Calculated properties

[DD-PBE0 on HSE06 geometries] rutile GeO2 (P42/mnm), nitrogen dopant on an oxygen site complexed with an oxygen monovacancy (N_O–V_O), charge 0, spin 1/2, about C2v symmetry, nucleus: Ge with 5 O at 1.83 to 1.87 Å, with the most spin (remark: this charge is never the stable one; the sign means little, as η is near 1): germanium-73 quadrupole coupling constant (QCC) = 18.4 MHz